monoclinic ZrO2 (space group P21/c), N on O's site next to interstitial H, charge -1, spin 1/2, on the O site with 3 Zr at a mean 2.09 Å, about C1 symmetry, nucleus: Zr with 6 O at 2.13 to 2.28 Å, 1 N at 2.17 Å and 1 H at 2.41 Å, with the most spin / DD-PBE0 on HSE06 geometries (remark: not checked against measurements; this charge is never the stable one) / ⁹¹Zr nuclear quadrupole coupling constant (NQCC) 23.6 MHz